Computed values

DFT (r2SCAN) run on triclinic In₅SnSb₃Te (space group P1), -1.2% uniaxial strain parallel to [010] finished: softest optical mode frequency at q = 0 (negative if unstable) = 47.12 1/cm
SCAN+rVV10 run on rhombohedral CsAuF₆ (cesium hexafluoroaurate) (space group R3̄m), (0001) in-plane biaxial strain of -1% finished: V/N = 17.1 A^3/atom
MS1 run on trigonal In₆P₂AsSb₃ (space group P3m1) finished: formation energy from the elements = -0.13 eV/atom
DFT (r2SCAN) run on CdZnS2 (space group Pmn21), on the lattice of HgZnS2 (remark: without LO-TO splitting) finished: highest-frequency Γ mode without LO–TO splitting = 317 1/cm
r²SCAN+D3(BJ) run on monoclinic Cs₄H₄S₂TeSe (space group Cm) (remark: doubtful: it includes the strain energy of another functional's geometry) finished: Cs₂H₂SSe–Cs₂H₂STe mixing energy (Pm endmembers as reference) = 1.379 meV/atom
r²SCAN+rVV10 run on monoclinic PbSbTe₃ (space group P2₁/m) finished: formation energy from the elements = -0.19 eV/atom
DFT (r2SCAN) run on rhombohedral Mg₃Zn₄Te₇ (space group R3m) finished: me* = 0.14 m_0
HISS run on monoclinic PtSnSeS₂ (space group C2/m) finished: computed band gap = 2.33 eV